First-principles data

Compound & Case & Functional & Remark & Bader net atomic charge on the reacting O atom, transition state [e] & Bader net atomic charge on the reacting H atom, transition state [e] & Bader net atomic charge on the reacting Si atom, transition state [e] & Bader net atomic charge on the reacting N atom, transition state [e] \\
\hline
amorphous SiO₂ surface with an OH density of 4.1 nm⁻² & reaction O-H* + O-SiH2(NHtBu)* → (O)2SiH2* + tBuNH2 (later ligand exchange; following O-H* + SiH2(NHtBu)2 → O-SiH2(NHtBu)* + tBuNH2; the grafted Si is bonded to one O of the surface), 1.45 nm² supercell & r²SCAN+rVV10 & one patch of a glass that a learned potential made & -1.57 & 0.52 & 3.02 & -1.40 \\